According to r²SCAN, the La5Si4 (1 1 0) surface (P4_12_12, no. 92) (terminated by 2 Si, with 2 La beneath) has a work function Φ of 2.69 eV.
According to HSE, the (110) surface of CuAlGeSe4 (I-4) (ending in half a plane of AlSe2 over Se, from the bulk band edges) has an ionization energy of 6.25 eV.